DFT results

- cubic Cu3Ga in Fm-3m: DFT (r2SCAN) elastic tensor component C44 101.2 GPa, Poisson's ratio (Hill) 0.393
- rhombohedral Sb2Se3: hybrid DFT (HSE06) calculated direct gap Eg,dir 0.307 eV [experiment: Sb2Se3 (orthorhombic, Pnma): smallest direct gap = 1.17 eV (298 K)]
- trigonal Br2Cl4Pb3 in P-3m1: r2SCAN+rVV10 electron band mass 0.44 m₀
- tetragonal Co9NiTa2 in P4/mmm: DFT (PBEsol) theoretical density 11.65 g/cc, average nearest-neighbor distance 2.474 Å, a 3.562 Å, unit cell dimension c 10.69 Å, average distance from the Co site to its 12 nearest neighbors 2.519 Å
- monoclinic Ga5Hg2InSr2 in C2: DFT (r2SCAN) average distance from the Hg site to its 5 nearest neighbors 2.775 Å
- trigonal CSc6 in P-31m: hybrid DFT (HSE06) lowest zone-center optical phonon frequency (negative if imaginary) 113.8 cm^-1
- IrCoAl2 in P4/mmm, +2% biaxial strain in the (001) plane: DFT (r2SCAN) density of states within about 0.2 eV of the Fermi energy 0.207 states/eV per atom, Fermi velocity averaged over the Fermi surface 6.538 10⁵ m/s, spin polarization P close to the Fermi level 29.87 %, largest atomic spin magnetic moment 0.666 Bohr magnetons, mean biaxial stress (tension positive) 7.799 GPa
- hexagonal OZr in P-62m, (0001)-plane biaxial strain: +0.5%: hybrid DFT (HSE06) calculated band gap 0.00 eV
- AgS2TaO7 in Cmcm, -0.8% biaxial strain in the (100) plane: LAK calculated direct gap Eg,dir 2.703 eV
- rhombohedral CdGe2 in R-3m: DFT (PBEsol) (remark: doubtful) unit cell dimension c 14.74 Å, average distance from the Cd site to its 8 nearest neighbors 2.968 Å
- triclinic C20H16Br4FeS8Se8 in P-1, (010)-plane biaxial strain: -2.4%: HSE06+D3(BJ) largest atomic spin magnetic moment 3.997 Bohr magnetons
- rhombohedral Co2Ni2RuSi10 in R3m, (0001)-plane biaxial strain: -2.4%: MACE-MPA-0 (machine-learned potential) atomic volume 13.3 Å³/atom
- MgLaZn2In in C2: MACE-MPA-0 (machine-learned potential) enthalpy of formation -0.35 eV atom⁻¹
- tetragonal Fe11Hf8Ti in I4/m: DFT (PBE) atomic volume 14.8 Å³/atom
- Se2S in P21, at 8 GPa: GLLB-SC (remark: doubtful) hole effective mass (harmonic mean over directions) 0.194 m₀
- tetragonal Au3MnTi4 in P4/mmm: DFT (PBEsol) (remark: doubtful) magnetic moment per atom 0.08 μ_B/atom